Simulation summary

HSE06 run on L12 CuPd₃, (311) surface plane, 11.5 Å film (remark: doubtful) finished: density of states within about 0.2 eV of the Fermi energy = 0.673 states/eV per atom
HSEsol run on La3AgO6 in P2/m, (110) surface, 6.4 Å film finished: electron affinity = 3.59 eV
r²SCAN run on CaSn₄Sr₂Zn₃ in C222, La replacing Sr (LaSr), 1 in 6 finished: substitution energy E_sub = -0.31 eV
PBEsol run on HfMnRhTi in P4mm, (110) surface plane, 4.4 Å film finished: work function φ = 4.05 eV
optB88-vdW run on GeLaRh in P6₃/mmc, (112̄0) surface plane, 8.5 Å film (remark: doubtful: it includes the strain energy of another functional's geometry) finished: surface energy σ = 1.26 J/m^2
PBEsol run on Ba₂NiO₄ in I4/mmm finished: density of states within about 0.4 eV of the Fermi energy = 0.985 states/eV per atom, Voigt–Reuss–Hill shear modulus = 47.95 GPa, E_Hill = 124.5 GPa, single-crystal elastic constant C11 = 181.5 GPa, single-crystal elastic constant C12 = 85.29 GPa, single-crystal elastic constant C13 = 58.14 GPa
SG4 run on Cs₂S₃TeY₂ in P3m1, neutral Cs self-interstitial (Csᵢ), 32-atom cell, from the pure elements finished: energy of formation = 3.01 eV
HSE06 run on AsCdPSi in Cc, (010) surface plane, 12.2 Å film finished: electron affinity = 4.11 eV
PBEsol run on IrMgTaZn in F4̄3m (remark: without LO-TO splitting) finished: maximum zone-center phonon frequency (no LO-TO splitting) = 309 cm-1
SevenNet-l3i5 (machine-learned potential) run on As₁₂Ru₄Y in Im3̄ finished: V/N = 18.7 A^3/atom
LDA+U run on Ba3Fe2O5Br2 in I213 (remark: not the ground state) finished: max. atomic spin moment m_s = 4.266 μB
N12 run on CoHfInRh in I4̄m2, Fe replacing Rh (FeRh), 1 in 8 (remark: doubtful: it includes the strain energy of another functional's geometry) finished: substitution energy E_sub = 1.05 eV
PBEsol run on AgHg2AlS4 in I-42m finished: Voigt–Reuss–Hill shear modulus = 17.97 GPa, E_Hill = 49.45 GPa, single-crystal elastic constant C11 = 82.79 GPa, single-crystal elastic constant C12 = 59.76 GPa, single-crystal elastic constant C13 = 59.05 GPa
LDA+SOC run on Co₄MoNb in P3̄m1, (101̄0) surface plane, 4.0 Å film finished: density of states within about 0.2 eV of the Fermi energy = 1.451 states/eV per atom, magnitude of the largest atomic orbital magnetic moment = 0.038 μB
LDA run on K₂Li₂O₄Pb in C2/m, neutral K vacancy (VK), 27-atom cell, from the pure elements (remark: doubtful: it includes the strain energy of another functional's geometry) finished: energy of formation = 3.99 eV
PBEsol run on YPt3Ga3 in R-3, Gd substituting for Y, 1 in 4 finished: unit-cell edge length a = 6.791 angstrom, c-axis length = 18.12 angstrom, average bond length at the dopant site (12 nearest neighbors) = 2.995 angstrom, per-atom volume change ΔV/V_0 = 0.295 %
PBEsol run on Co₄Mn₃Ni₅ in Amm2, neutral Mn antisite on the Co site (MnCo) (next to 2 Co, 4 Mn and 6 Ni), 24-atom cell (remark: doubtful) finished: average nearest-neighbor outward relaxation at the defect site = 0.005 angstrom, maximum host-atom displacement Δr_max = 0.015 angstrom
HSE06 run on stannite-type copper zinc germanium sulfide, Au replacing Zn (AuZn), 1 in 5 finished: calculated largest E_g near the Fermi energy = 1.568 eV, calculated E_gap (HOMO-LUMO) = 0.000 eV [measured: undoped Cu2ZnGeS4 (stannite, I-42m): band gap 2.25 eV (300 K, direct)]
r²SCAN run on Cu₂MgO₈P₂ in P1, neutral P antisite on the Cu site (PCu) (site 2 of 2), 26-atom cell, from the pure elements finished: energy of formation = 1.06 eV
PBEsol run on BaGdO₃ in R3̄c finished: density of states within about 0.2 eV of the Fermi energy = 0.339 states/eV per atom, spin polarisation near the Fermi level = 99.83 %, max. atomic spin moment m_s = 6.536 μB
BEEF-vdW run on Ge₂Hf₂Pt in C2/m, (010) surface plane, 8.1 Å film finished: work function φ = 4.63 eV
BEEF-vdW run on TaZn3 in P4/mmm finished: density of states within about 0.4 eV of the Fermi energy = 0.269 states/eV per atom
rigid-ion Morse (force field) run on Ge₃Mg₂O₈ in C2/m finished: bulk modulus B_0 = 160 GPa
PET-OMat-S (machine-learned potential) run on AsLa₂Ni₂P in P6̄m2 finished: bulk modulus B_0 = 101 GPa
r²SCAN+SOC run on GeSi₇Ti₆Zr₂ in Cm, neutral Zr antisite on the Ti site (ZrTi) (site 5 of 5), 32-atom cell finished: density of states within about 0.4 eV of the Fermi energy = 0.356 states/eV per atom
HSE06 run on Al₂C₂MnMo₃ in P3m1, (112̄0) surface plane, 5.9 Å film (remark: doubtful: it includes the strain energy of another functional's geometry) finished: surface energy σ = 2.46 J/m^2
r²SCAN run on InPd in P6/mmm, neutral interstitial He (Heᵢ), 36-atom cell finished: maximum host-atom displacement Δr_max = 0.255 angstrom
HSE06 run on LiCu2AgCl4 in I-4 finished: calculated energy band gap = 2.79 eV
r²SCAN run on lanthanum orthoantimonate in C2/c finished: calculated energy band gap = 3.04 eV
MGGAC run on MgC2 in P42/mnm, (110) surface, 11.1 Å film finished: electron affinity = 3.64 eV
HSE12 run on Ba4In2O in P21/m, N substituting for O, 1 in 4 finished: density of states within about 0.4 eV of the Fermi energy = 0.533 states/eV per atom
r²SCANh run on AsBe₄N₆Sb in Cm finished: V/N = 9.1 A^3/atom